Ti2PtNiGe2 (R3m, No. 160) was studied in TPSS, where its volume equals 16.3 A^3/atom. CuAgZnGeS4 (I-4, No. 82) was studied in HSE (remark: without LO-TO splitting), where its highest Γ-point phonon frequency equals 380 cm-1. ScLa2Zn3 (P4/mmm, No. 123) was studied in GGA-PBEsol, where its volume equals 22.4 A^3/atom. Within r2SCAN+D3(BJ), Bi3InS6 (R3m, No. 160) (+4.5% biaxial strain in the (0001) plane) is found to have a calculated minimum vertical band gap of 0.802 eV. Within r²SCAN, Ti2Cd (Fmmm, No. 69) is found to have a calculated Eg of 0.00 eV. Ti4Pt4PbSi3 (I-42m, No. 121) was studied in r²SCAN, where its E_form equals -0.93 eV atom⁻¹. Within GGA-PBEsol, wolframite InTaO4 (P2/c) (+0.5% uniaxial strain along [010]) is found to have a strain energy of 0.147 meV per atom and an applied uniaxial stress (σ > 0 for tension) of 0.783 GPa. Pt2B (P6_3/mmc, No. 194) was studied in rMS-RPBEl, where its volume equals 12.6 A^3/atom.